Simulation summary

r2SCAN meta-GGA gives interstitial O near the interface of SiO2 on the polar faces of 4H-SiC (5.0 Å into the amorphous SiO2 from interface 2, the C face, (000-1), of 4H-SiC against SiO2, bonded to 2 Si at charge 0, bonded to 2 Si at charge -2) (remark: one site in one model; includes a wider rearrangement of the stack; the defect moves or rebonds away from this site; not converged with the cell's size; its depth differs with its charge; the same calculation in HSE06 missed its lab check) a thermodynamic transition level ε(-1/-2) relative to the 4H-SiC valence band maximum of 1.74 eV.